Computed values

We ran DFT-r2SCAN on YAlSn$_2$ in #123 and found that its unscreened plasma energy of free electrons is 7.07 eV, its least unscreened plasma energy over polarisations is 6.97 eV, its lowest plasmon is 14.17 eV, its plasmonic quality −ε1/ε2 at 633 nm is 0.74, its sunlight absorbed by an opaque piece is 25 % and its daylight through a 10 nm film is 18 %.

We ran DFT-r2SCAN on ordered SrNi$_2$Sn$_{0.5}$Ge$_{1.5}$ in #115 and found that its colour CIELAB (L*) is 77, its colour CIELAB (a*) is 3, its colour CIELAB (b*) is 14 and its colour CIELAB (C*) is 15.